C$_{7}$H$_{11}$NO$_{5}$ (P$\bar{1}$) by r2SCAN+rVV10 → elastic constant (C45) 1.6 GPa, elastic constant (C46) -0.2 GPa, elastic constant (C56) 0.1 GPa
tetragonal pentaerythritol (C$_{5}$H$_{12}$O$_{4}$) by r2SCAN+rVV10 → elastic constant (C11) 52.1 GPa, elastic constant (C12) 43.7 GPa, elastic constant (C13) 8.7 GPa, elastic constant (C33) 26.2 GPa, elastic constant (C44) 7.5 GPa, elastic constant (C66) 14.1 GPa
InPd$_{14}$Te (P4/mmm) by DFT (r2SCAN) → elastic constant (C11) 223 GPa, elastic constant (C12) 124 GPa, elastic constant (C13) 160 GPa, elastic constant (C33) 199 GPa, elastic constant (C44) 76.2 GPa, elastic constant (C66) 26.4 GPa
IrLa$_{2}$B$_{10}$ (Pbam) by DFT (r2SCAN) → elastic constant (C44) 122 GPa, elastic constant (C55) 121 GPa, elastic constant (C66) 208 GPa
Ga$_{3}$Ta$_{2}$Ti$_{4}$C$_{3}$ (C2/c) by DFT (r2SCAN) → elastic constant (C11) 337 GPa, elastic constant (C12) 73.0 GPa, elastic constant (C13) 96.5 GPa, elastic constant (C22) 335 GPa, elastic constant (C23) 96.8 GPa, elastic constant (C33) 294 GPa
Ho6WO12 (R-3) by DFT (r2SCAN) → elastic constant (C15) 7.7 GPa
C$_{16}$H$_{30}$N$_{4}$O$_{2}$S$_{2}$ (P$\bar{1}$) by r2SCAN+rVV10 → elastic constant (C11) 28.9 GPa, elastic constant (C12) 12.2 GPa, elastic constant (C13) 9.1 GPa, elastic constant (C22) 23.9 GPa, elastic constant (C23) 6.4 GPa, elastic constant (C33) 19.9 GPa
VCu$_{3}$Te$_{2}$Se$_{2}$ (Cmm2) by DFT (r2SCAN) → elastic constant (C11) 78.2 GPa, elastic constant (C12) 22.1 GPa, elastic constant (C13) 21.2 GPa, elastic constant (C22) 63.4 GPa, elastic constant (C23) 20.0 GPa, elastic constant (C33) 67.3 GPa
Y3CO2 (Immm) by DFT (r2SCAN) → elastic constant (C11) 293 GPa, elastic constant (C12) 67.3 GPa, elastic constant (C13) 86.5 GPa, elastic constant (C22) 327 GPa, elastic constant (C23) 66.3 GPa, elastic constant (C33) 272 GPa
Sr2CaAlO4F (Fmmm) by DFT (r2SCAN) → elastic constant (C11) 193 GPa, elastic constant (C12) 54.3 GPa, elastic constant (C13) 56.4 GPa, elastic constant (C22) 175 GPa, elastic constant (C23) 74.4 GPa, elastic constant (C33) 224 GPa
C$_{12}$H$_{15}$ClO$_{3}$ (P$\bar{1}$) by r2SCAN+rVV10 → elastic constant (C11) 24.6 GPa, elastic constant (C12) 8.2 GPa, elastic constant (C13) 18.2 GPa, elastic constant (C22) 19.1 GPa, elastic constant (C23) 7.0 GPa, elastic constant (C33) 26.5 GPa
CoY$_{2}$S (Cmcm) by DFT (r2SCAN) → elastic constant (C44) 46.0 GPa, elastic constant (C55) 74.5 GPa, elastic constant (C66) 42.3 GPa
Ba$_{3}$BO$_{3}$Br$_{3}$ (P$\bar{1}$) by r2SCAN+rVV10 → elastic constant (C45) -0.5 GPa, elastic constant (C46) 1.9 GPa, elastic constant (C56) -3.7 GPa
AuPd$_{3}$B (Amm2) by DFT (r2SCAN) → elastic constant (C44) 16.6 GPa, elastic constant (C55) 37.8 GPa, elastic constant (C66) 49.6 GPa
NiCr2Ti3(PO4)6 (P1) by r2SCAN+U → elastic constant (C24) -7.0 GPa, elastic constant (C25) 1.2 GPa, elastic constant (C26) 15.0 GPa, elastic constant (C34) -6.6 GPa, elastic constant (C35) 17.0 GPa, elastic constant (C36) 2.0 GPa
Sn$_{5}$MnSe$_{6}$ (C2/m) by r2SCAN+rVV10 → elastic constant (C46) 20.7 GPa
Y3GeSe2 (Immm) by DFT (r2SCAN) → elastic constant (C11) 140 GPa, elastic constant (C12) 22.9 GPa, elastic constant (C13) 62.4 GPa, elastic constant (C22) 197 GPa, elastic constant (C23) 24.0 GPa, elastic constant (C33) 133 GPa
SnAg$_{2}$Ca (Pmmn) by DFT (r2SCAN) → elastic constant (C11) 117 GPa, elastic constant (C12) 38.3 GPa, elastic constant (C13) 38.7 GPa, elastic constant (C22) 66.5 GPa, elastic constant (C23) 33.2 GPa, elastic constant (C33) 30.4 GPa
RbRh5S8 (C2/m) by DFT (r2SCAN) → elastic constant (C46) 11.7 GPa
rhombohedral PrAgAl2 (R-3m) by DFT (r2SCAN) → elastic constant (C11) 136 GPa, elastic constant (C12) 52.7 GPa, elastic constant (C13) 54.8 GPa, elastic constant (C33) 149 GPa, elastic constant (C44) 43.6 GPa, elastic constant (C14) -7.2 GPa
GeOF2 (Pnna) by r2SCAN+rVV10 → elastic constant (C11) 22.2 GPa, elastic constant (C12) -5.4 GPa, elastic constant (C13) 6.5 GPa, elastic constant (C22) 26.0 GPa, elastic constant (C23) 6.7 GPa, elastic constant (C33) 20.7 GPa
IrCr$_{3}$Hf$_{2}$ (P6$_{3}$/mmc) by DFT (r2SCAN) → elastic constant (C11) 222 GPa, elastic constant (C12) 87.7 GPa, elastic constant (C13) 90.0 GPa, elastic constant (C33) 301 GPa, elastic constant (C44) 93.1 GPa
SnPdSr$_{2}$O$_{6}$ (P2$_{1}$/c) by DFT (r2SCAN) → elastic constant (C44) 77.4 GPa, elastic constant (C55) 72.8 GPa, elastic constant (C66) 73.5 GPa, elastic constant (C15) -6.1 GPa, elastic constant (C25) -4.5 GPa, elastic constant (C35) 9.3 GPa
ordered Ba$_{0.6}$Ca$_{0.4}$ (Cmcm) by DFT (r2SCAN) → elastic constant (C11) 21.0 GPa, elastic constant (C12) 9.7 GPa, elastic constant (C13) 1.9 GPa, elastic constant (C22) 22.9 GPa, elastic constant (C23) 3.9 GPa, elastic constant (C33) 23.1 GPa